3-atom Ti nanocluster on the CH3-capped Si(111) surface, one CH3 per top Si atom, most stable isomer lying flat on the surface by r2SCAN+rVV10 -> shortest Ti-Ti distance in the cluster 2.26 Å, minimum distance to surface H atoms 2.14 Å, sum of the Bader charges of the cluster atoms 0.56 e, net Hirshfeld spin moment of the cluster 5.4 Bohr magnetons, adhesion energy of the cluster to the support, without cluster relaxation energy (positive = attractive) 0.86 eV
4-atom titanium nucleus on the clean ZrN(100) surface, most stable isomer lying flat on the surface by r2SCAN+rVV10 (remark: its magnetic state differs between methods) -> shortest Ti-Ti distance in the cluster 2.85 Å, minimum distance to surface N atoms 1.98 Å, sum of the Bader charges of the cluster atoms 1.14 e, net Hirshfeld spin moment of the cluster 5.2 Bohr magnetons, adhesion energy of the cluster to the support, without cluster relaxation energy (positive = attractive) 11.73 eV
6-atom titanium nucleus on the clean TiN(100) surface, most stable isomer lying flat on the surface by r2SCAN+rVV10 (remark: its magnetic state differs between methods) -> shortest Ti-Ti distance in the cluster 2.67 Å, minimum distance to surface N atoms 1.95 Å, sum of the Bader charges of the cluster atoms 2.37 e, net Hirshfeld spin moment of the cluster 8.0 Bohr magnetons, adhesion energy of the cluster to the support, without cluster relaxation energy (positive = attractive) 15.75 eV
titanium cluster (n = 5) on a monolayer WSe2 support, most stable isomer lying flat on the surface by r2SCAN+rVV10 -> shortest Ti-Ti distance in the cluster 2.70 Å, minimum distance to surface Se atoms 2.38 Å, sum of the Bader charges of the cluster atoms 3.65 e, net Hirshfeld spin moment of the cluster 0.0 Bohr magnetons, adhesion energy of the cluster to the support, without cluster relaxation energy (positive = attractive) 6.28 eV
6-atom titanium nucleus on the clean MgO(100) surface, lowest-energy 3D or upright configuration by r2SCAN+rVV10 (remark: the program warned about an electronic state) -> shortest Ti-Ti distance in the cluster 2.40 Å, minimum distance to surface O atoms 2.00 Å, sum of the Bader charges of the cluster atoms 0.10 e, net Hirshfeld spin moment of the cluster 2.1 Bohr magnetons, adhesion energy of the cluster to the support, without cluster relaxation energy (positive = attractive) 5.50 eV
a 4-atom Ti cluster on bare θ-TaN(0001), ending in Ta, lowest heaped or upright form by PBEsol -> shortest Ti-Ti distance in the cluster 2.37 Å, minimum distance to surface Ta atoms 2.47 Å, sum of the Bader charges of the cluster atoms 1.22 e, net Hirshfeld spin moment of the cluster 0.0 Bohr magnetons, adhesion energy of the cluster to the support, without cluster relaxation energy (positive = attractive) 11.85 eV
titanium cluster (n = 2) on a monolayer MoS2 support, most stable isomer lying flat on the surface by r2SCAN+rVV10 -> shortest Ti-Ti distance in the cluster 2.94 Å, minimum distance to surface S atoms 2.26 Å, sum of the Bader charges of the cluster atoms 2.11 e, net Hirshfeld spin moment of the cluster 1.0 Bohr magnetons, adhesion energy of the cluster to the support, without cluster relaxation energy (positive = attractive) 4.57 eV
Ti5 cluster on Cu(100), most stable isomer lying flat on the surface by r2SCAN+rVV10 -> shortest Ti-Ti distance in the cluster 2.58 Å, minimum distance to surface Cu atoms 2.50 Å, sum of the Bader charges of the cluster atoms 3.14 e, net Hirshfeld spin moment of the cluster 3.3 Bohr magnetons, adhesion energy of the cluster to the support, without cluster relaxation energy (positive = attractive) 12.97 eV
5-atom titanium nucleus on the clean GaN(10-10) surface, lowest-energy 3D or upright configuration by r2SCAN+rVV10 -> shortest Ti-Ti distance in the cluster 2.60 Å, minimum distance to surface N atoms 2.15 Å, sum of the Bader charges of the cluster atoms 4.08 e, net Hirshfeld spin moment of the cluster 1.9 Bohr magnetons, adhesion energy of the cluster to the support, without cluster relaxation energy (positive = attractive) 12.90 eV
2-atom titanium nucleus on the clean RuO2(110) surface, putative global minimum, including any reaction with the surface by PBEsol (remark: it reacts with the surface, and a lower structure may well be missing; the slab's magnetism may be an artefact) -> shortest Ti-Ti distance in the cluster 3.21 Å, minimum distance to surface O atoms 1.85 Å, sum of the Bader charges of the cluster atoms 3.71 e, net Hirshfeld spin moment of the cluster 0.0 Bohr magnetons, adhesion energy of the cluster to the support, without cluster relaxation energy (positive = attractive) 16.89 eV